First-principles data

Formula	Case	Method	Remark	Shortest bond from adsorbate Cl to surface Ir [Å]
SiMe3Cl adsorbed on bare Ir(111)	coverage 0.98 per nm², intact	rev-vdW-DF2	at best metastable, as a reacted form is lower in r2SCAN+rVV10	2.62